Computed values

MgScAl6 in P4/mmm, no. 123 ((001) biaxial strain, ε_∥ = +1%, ε_⊥ = 0) was studied in r2SCAN meta-GGA (remark: doubtful: the k-mesh, or the interpolation on it, may be too coarse), where its shortest Mg–neighbor distance in the first coordination shell equals 2.904 Å and its longest Mg–neighbour distance in the first coordination sphere equals 2.926 Å. Ba6Sr5CaMg4 in C2/m, no. 12 was studied in r2SCAN meta-GGA, where its shortest Mg–neighbor distance in the first coordination shell equals 3.634 Å and its longest Mg–neighbour distance in the first coordination sphere equals 4.249 Å. high-pressure clinoenstatite (MgSiO3) in C2/c was studied in r2SCAN meta-GGA, where its shortest Mg–neighbor distance in the first coordination shell equals 1.998 Å and its longest Mg–neighbour distance in the first coordination sphere equals 2.310 Å. Within r2SCAN meta-GGA, Ti5Mg2 in C2/m, no. 12 is found to have a shortest Mg–neighbor distance in the first coordination shell of 2.892 Å and a longest Mg–neighbour distance in the first coordination sphere of 3.040 Å.